Computed values

TiVO4 (titanium vanadium oxide) (Cmmm, no. 65), (100) biaxial strain, ε = -0.8% by MACE-MPA-0 (machine-learned potential) -> volume per atom 10 A^3/atom
cubic perovskite KNbO3 by r²SCAN (remark: doubtful: it includes the strain energy of another functional's geometry) -> relative energy vs. the R3m polymorph 7.30 meV/atom
Eu5Zn5In (P-6m2) by PBE+U -> ΔE_f -0.3 eV/atom
CuZn2InSe4 (copper zinc indium selenide) (I-42m, no. 121), at p = 1 GPa by GGA-PBE -> volume change -1.733 %
ScInN2 (R-3m) by LAK -> computed minimum vertical band gap 2.163 eV
BN, two-dimensional (2D) nanosheet, strained +2.25% along both in-plane axes by Tersoff (force field) -> energy difference ΔE with respect to the unstrained lattice 29.14 meV/atom, mean normal membrane stress (tension positive) 7.279 N/m
Ga4P3As (Amm2, no. 38), under uniaxial strain of +2.25% in the [100] direction by GGA-PBEsol (remark: doubtful) -> ε_s 14
Li2SnF6 (lithium tin fluoride) (P-31m, no. 162), under uniaxial strain of -0.5% in the [11-20] direction by r²SCAN -> energy difference ΔE with respect to the unstrained lattice 0.072 meV/atom, uniaxial stress (tension positive) -0.454 GPa